Calculated properties

Pb3Ge5 (C222)
functional: r²SCAN
formation energy: 0.3 eV/atom

SrAl2ZrO6 (I-42m)
functional: LDA
formation energy: -3.6 eV/atom

Ru11Rh (Pmm2)
functional: SevenNet-l3i5 (machine-learned potential)
formation energy: 0.0 eV/atom

AgCuSc2S4 (I-4)
functional: GGA-PBEsol
formation energy: -1.1 eV/atom

Sn2CSi (P3m1)
functional: r²SCAN+rVV10
remark: doubtful: it includes the strain energy of another functional's geometry
formation energy: 0.6 eV/atom

La4FeCo3Si4 (I-42m)
functional: PW91
remark: doubtful: it includes the strain energy of another functional's geometry
formation energy: -0.6 eV/atom

Ga2Al2PSb3 (Pm)
functional: GGA-PBE
formation energy: -0.2 eV/atom

TiSi2C2Sn (P3m1)
functional: rev-vdW-DF2
formation energy: 0.1 eV/atom

HfNbO4 (P-4m2)
functional: GGA-PBE
remark: doubtful: it includes the strain energy of another functional's geometry
formation energy: -2.9 eV/atom

Sc2ZrGeO7 (Cmc21)
functional: GGA-PBEsol
remark: doubtful: it includes the strain energy of another functional's geometry
formation energy: -2.9 eV/atom

BaCaHf2O6 (P4mm), P4mm order with 33% unlike pairs
functional: r²SCAN
remark: doubtful: it includes the strain energy of another functional's geometry
formation energy: -3.7 eV/atom

MoRu2 (Fd-3m)
functional: GGA-PBE
formation energy: 0.3 eV/atom

NaScMn2O6 (I-42m)
functional: GGA-PBEsol
remark: not the ground state; doubtful: it includes the strain energy of another functional's geometry
formation energy: -2.1 eV/atom

Cd2Hg3Se3Te2 (R3m)
functional: MACE-MPA-0 (machine-learned potential)
formation energy: -0.3 eV/atom

Li3BiTe4 (I-42m)
functional: PW91
remark: doubtful: it includes the strain energy of another functional's geometry
formation energy: -0.5 eV/atom

LuAlO3 (Cm)
functional: r²SCAN
formation energy: -3.4 eV/atom

Al3NSb2 (P3m1)
functional: LDA
formation energy: -0.1 eV/atom

GaAlP2 (Cm)
functional: GGA-PBEsol
formation energy: -0.5 eV/atom

Mn3Rh2O8 (Cmce)
functional: PBE+U
formation energy: -1.6 eV/atom

InVO3 (R32)
functional: r²SCAN
remark: doubtful: it includes the strain energy of another functional's geometry
formation energy: -2.2 eV/atom

Gd2Au2GaP (P-6m2)
functional: SevenNet-0 (machine-learned potential)
formation energy: -0.9 eV/atom

In2Al3Sb5 (R3m)
functional: PET-OMat-S (machine-learned potential)
formation energy: -0.1 eV/atom

YCr2B6 (Immm)
functional: r²SCAN
formation energy: -0.6 eV/atom

Rb6O2ClI (P4/mmm)
functional: GGA-PBE
formation energy: -1.3 eV/atom